{"formula": "Al2O3/As-terminated In0.5Ga0.5As(001)", "case": "As atom (bonded to 1 H at 1.52 Å, 1 Ga at 2.45 Å and 2 In at 2.60 to 2.61 Å; bonded to the added H; 9.4 Å into the In0.5Ga0.5As from the other interface) at As on Ga's site with added H (charge +1; 8.8 Å into the In0.5Ga0.5As from the interface) in a stack", "xc": "r2SCAN ΔSCF on HSE06 geometries", "remark": "atoms' shifts narrowly missed their lab check; one small model of the interface; the alloy is an ordered stand-in", "EB(As 3d) − ⟨EB⟩(As 3d inside defect-free In0.5Ga0.5As) [eV]": 0.08}
{"formula": "amorphous InGaZnO4 (cooled at 3 K/ps)", "case": "O atom (of those within 4 Å) whose 1s level changes most at an O vacancy holding one H (charge -1; with two electrons trapped on metals)", "xc": "LAK on r2SCAN geometries", "remark": "such values missed their lab check; a learned potential made the glass; some sites may ionize in a larger cell; some sites include a lasting rearrangement of the glass; most sites are probably less stable than at charge +1", "mean absolute nuclear quadrupole coupling constant C_Q of oxygen-17 across the 4 sites bonded to 1 indium and 2 gallium neighbours [MHz]": 3.53, "¹⁷O NQCC magnitude abs(C_Q), averaged over the 6 sites where it is bonded to 1 In, 1 Ga and 1 Zn [MHz]": 4.24}
{"formula": "bixbyite In2O3", "sg": "Ia-3", "case": "Al on In's site next to Al on In's site, charge +1, spin 1/2, on the In site with 6 O at a mean 2.18 Å and the In site with 6 O at a mean 2.19 Å, about C1 symmetry, nucleus: In with 6 O at 2.11 to 2.34 Å, 2.34 Å from the atom with the most spin", "xc": "DFT-HSE06", "remark": "the isotropic part lacks core polarization", "¹¹⁵In HFC tensor principal value closest to zero [MHz]": -57.1, "¹¹⁵In A-tensor principal component (middle in magnitude) [MHz]": -57.4, "largest-magnitude principal value of the ¹¹⁵In hyperfine tensor [MHz]": -58.8}
{"formula": "Ti diffusion along the (10-12)[1-210] symmetric tilt grain boundary in hcp Ru", "xc": "DFT-r2SCAN", "remark": "this method missed its lab check", "migration energy of the Ti–vacancy pair on Ru sites along [1-210] [eV]": 2.23, "migration energy of the Ti–vacancy pair on Ru sites along [10-1-1] [eV]": 2.71, "diffusion barrier of the Ti interstitial or interstitialcy along [1-210] [eV]": 0.67}
{"formula": "zinc-blende GaAs", "sg": "F-43m", "case": "Sn on As's site, charge 0, spin 1/2, about C1 symmetry, nucleus: As with 4 Ga at 2.45 to 2.47 Å, 4.05 Å from the atom with the most spin", "xc": "r2SCAN on HSE06 geometries", "remark": "probably depends on the cell's size; sensitive to the k-mesh; the isotropic part lacks core polarization; in a test radical the isotropic part was over 25% off the all-electron value", "isotropic hyperfine coupling to arsenic-75 [MHz]": 22.4, "axial component T of the As-75 hyperfine tensor (A∥ = a_iso + 2T) [MHz]": 20.0}
{"formula": "adsorbed NbCl5 on the silicon-terminated (10-12) surface of NbSi2 already bearing 3.3 N(CH3)2 per square nanometer", "case": "cell cross-section 1.53 nm^2", "xc": "rev-vdW-DF2", "remark": "the layer rearranges into a higher form than its reference, and a lower one may exist; the search may have missed a lower arrangement of the layer", "net atoms-in-molecules (AIM) charge of the adsorbate [e]": -1.48, "change in work function due to adsorption [eV]": 0.75, "highest adsorbate normal-mode frequency (harmonic approximation) [cm⁻¹]": 319}
{"formula": "SiO adsorbed on Si-terminated Mo3Si(110) precovered with 17.7 Si per nm²", "case": "1.35 nm² cell", "xc": "rev-vdW-DF2", "remark": "the surface itself rearranges; the search may have missed a lower arrangement of the layer", "net atoms-in-molecules (AIM) charge of the adsorbate [e]": -0.67, "change in work function due to adsorption [eV]": 0.02, "highest adsorbate normal-mode frequency (harmonic approximation) [cm⁻¹]": 767}
{"formula": "m-ZrO2", "case": "Cl-on-O substitution neighboring a Ca-on-Zr substitution, charge 0, spin 1/2, on the O site with 3 Zr at a mean 2.09 Å, about C1 symmetry, nucleus: Ca with 6 O at 2.17 to 2.44 Å and 1 Cl at 2.59 Å, part of the defect, 2.31 Å from the atom with the most spin", "xc": "PBEsol on HSE06 geometries", "remark": "this charge is never the stable one", "⁴³Ca quadrupolar coupling constant CQ [MHz]": -2.06, "spin density integrated over the atom's Voronoi cell [electrons]": 0.000}
{"formula": "amorphous InGaZnO_x (In/Ga/Zn molar ratio 5/1/3)", "case": "O atom (bonded to 1 Ga and 3 Zn; 2.02 Å from the defect) at an O vacancy (charge +2; the missing O was bonded to 2 In and 2 Zn; nearest metals Zn at 1.8 Å, Zn at 2.0 Å, In at 2.4 Å, In at 2.4 Å and Ga at 3.1 Å)", "xc": "DFT-r2SCAN", "remark": "such values missed their lab check; a learned potential made the glass; includes a lasting rearrangement of the glass", "¹⁷O quadrupole coupling constant (C_Q) [MHz]": -2.70, "asymmetry parameter of the nuclear quadrupole interaction": 0.59}
{"formula": "HfSi2", "sg": "Cmcm", "case": "isolated 1.89 nm thick (110) slab, 32 atomic planes, both surfaces truncated at the Si plane 0.38 Å above the next Si plane", "xc": "RPBE on rescaled r2SCAN geometries", "g(EF), electronic density of states per atom at the Fermi level [states/(eV atom)]": 0.276}
{"formula": "aqueous oxidation of the Si-H bond of Si(SiH3)F2-H (a cluster model of silicon) by H2O2 with NH3", "case": "microsolvated by 3 additional waters, 1 M etchant with its components preassociated, oxidation via a stepwise route", "xc": "DLPNO-CCSD(T)/CBS//B3LYP-D4 plus ωB97M-V/SMD solvation", "remark": "this method missed its lab check; the change with temperature is unreliable", "log10 of the Eyring rate constant per bond (s⁻¹) at 80 °C and 1 M preassociated etchant": 5.4}
{"formula": "La:ZrO2 in the antipolar Pbca phase, 6.25 cation% La, with compensating V_O on 1.56% of O sites", "case": "on a (001) polar-phase template at -1% epitaxial strain, in its own energetically favored orientation, one Zr30La2O63 quasirandom configuration", "xc": "r2SCAN+rVV10", "unit-cell volume per cation site [Å^3]": 34.03, "mean in-plane stress (tensile positive) [GPa]": -2.9}
{"formula": "TiAl", "sg": "P4/mmm", "case": "Cl interstitial defect, P_Cl2 = 1 bar, solid solution only, compounds not considered", "xc": "r2SCAN+rVV10 on rescaled r2SCAN geometries", "remark": "not checked against measurements; run without spin, though r2SCAN would give the crystal moments", "common logarithm of the equilibrium Cl-to-host atom ratio in solid solution at 100 °C": -31.3, "common logarithm of the equilibrium Cl-to-host atom ratio in solid solution at 400 °C": -19.6, "common logarithm of the equilibrium Cl-to-host atom ratio in solid solution at 800 °C": -14.1}
{"formula": "Ga-Zn-O in the amorphous phase (Ga:Zn at. ratio 2:1)", "case": "O atom (bonded to 2 Ga and 1 Zn; 3.13 Å from the defect) at interstitial H (charge -1; as a hydroxyl; nearest metals Ga at 2.3 Å, Zn at 2.5 Å, Ga at 2.7 Å, Zn at 2.8 Å and Ga at 2.9 Å)", "xc": "HSE06 on r2SCAN geometries", "remark": "such values missed their lab check; a learned potential made the glass; metals trap two of the electrons", "¹⁷O quadrupole coupling constant (C_Q) [MHz]": 6.18}
{"formula": "beryllium-doped wurtzite ZnO (8.33% of cation sites)", "case": "Zn44Be4O48 SQS (one configuration), (0001) film strained biaxially by +3%, homogeneous +P to -P or reverse switching through the layered hexagonal structure", "xc": "r2SCAN+rVV10", "remark": "this method missed its lab check; real films switch at far lower fields", "intrinsic coercive field for forward switching, from the steepest slope of the energy path [MV/cm]": 17.9, "intrinsic coercive field from the maximum slope of the switching path, backward [MV/cm]": 17.8}
{"formula": "polar orthorhombic Hf0.5Zr0.5O2 (space group Pca2₁)", "case": "(101) film, +1% biaxial strain, Hf16Zr16O64 SQS cell, homogeneous polarization switching with polar and spacer layers interchanged", "xc": "r2SCAN+rVV10", "remark": "not checked against measurements; another path to the same state is lower", "activation barrier for ferroelectric switching [meV per formula unit]": 84.3}
{"formula": "Ni2Al3", "sg": "P-3m1", "case": "Be-on-Ni substitution, element-rich limits at μi = μi(pure element) or where a vacancy formation energy reaches zero, other compounds neglected", "xc": "optB86b-vdW on r2SCAN geometries", "remark": "not checked against measurements", "heat of solution of bulk beryllium at the Ni-rich limit [eV]": 1.38, "heat of solution of bulk beryllium at the Al-rich limit [eV]": -0.16}
{"formula": "solid Pb2(hmds)2(OiPr)2", "case": "molecular crystal, sp. gr. P-1, Z(primitive) = 1", "xc": "rev-vdW-DF2", "volumetric mass density [g/cm^3]": 1.809, "frequency of the lowest optical mode at the Γ point [cm⁻¹]": 28}
{"formula": "HfS2", "sg": "P-3m1", "case": "cleavage on the (0001) plane, 1T polytype, cut between atomic planes 3.00 Å apart, with S outermost on both sides", "xc": "r2SCAN+rVV10", "remark": "on a k-mesh that may miss the band edges", "theoretical energy gap Eg with the separation across the cleavage plane rigidly increased by 1.05 Å [eV]": 1.50, "theoretical energy gap Eg with the separation across the cleavage plane rigidly increased by 1.4 Å [eV]": 1.51, "theoretical energy gap Eg with the separation across the cleavage plane rigidly increased by 1.9 Å [eV]": 1.52, "theoretical energy gap Eg with the separation across the cleavage plane rigidly increased by 2.6 Å [eV]": 1.53, "theoretical energy gap Eg with the separation across the cleavage plane rigidly increased by 3.6 Å [eV]": 1.53}
{"formula": "Ge-doped BAs (F-43m, 3.12% of As sites substituted, 1.1×10²¹ cm⁻³)", "case": "periodic impurity array (q = 0), undoped r2SCAN latt. params., site sym. -43m", "xc": "DFT-r2SCAN", "remark": "not checked against measurements", "⟨dNN⟩ around Ge [Å]": 2.077, "magnitude of the Ge off-centring from the lattice site [Å]": 0.00, "average first-shell distance around the replaced atom in the undoped lattice [Å]": 2.072}
{"formula": "Mo", "sg": "Im-3m", "case": "pair of boron and oxygen interstitials, supercell: 108 sites, separation: 2.84 Å, shared host neighbors: 2, Mo neighbors: 6 for B, 4 for O", "xc": "RPBE on rescaled r2SCAN geometries", "remark": "not checked against measurements; the interaction reaches far, so further shells and periodic images may matter", "binding energy (positive for attraction) [eV]": 0.361}
{"formula": "α-cristobalite SiO2(101) with 4.9 single silanols per nm²", "case": "band of the symmetric Ru-C stretch of C bonded to O and Ru (one mode per cell) at the reacting site before the step O-Ru(C5H5)(CO)2* + H2O → O-Ru(OH)(CO)2* + CpH (earlier: RuCpEt(CO)2 binds at O-H and loses Et as C2H6), 1.6 nm² cell", "xc": "r2SCAN+rVV10", "remark": "less sure, as it couples to atoms that were held", "band composition (share of the assigned motion) [%]": 79}
{"formula": "uncoated RuO2(110) substrate", "case": "ordered monolayer of the alcohol C8H18O (R-OH → RO* + H*, R = octyl, H* on a surface anion), coverage 3.4 molecules nm⁻², 2 per surface cell", "xc": "rev-vdW-DF2", "remark": "not checked against measurements; r2SCAN+rVV10's magnetism here may be an artefact; without spin, though the layer may be magnetic", "per-molecule reaction energy ΔEr (from the uncoated surface and gaseous reactant, ΔEr < 0 favorable) [eV]": -2.24, "monolayer formation energy per unit area from the uncoated surface and the gas (negative if favourable) [eV/nm²]": -7.6}
{"formula": "bare Ir(111)", "case": "ordered monolayer of the phosphonic acid C6H7O3P (R-PO(OH)2 → RPO3H* + ½ H2, R = phenyl), 3.93 molecules per nm², 2 per cell", "xc": "rev-vdW-DF2", "remark": "this kind of calculation missed its lab check", "adlayer thickness from the outermost atom of the uncoated surface to that of the adsorbates, disregarding hydrogen [Å]": 6.9}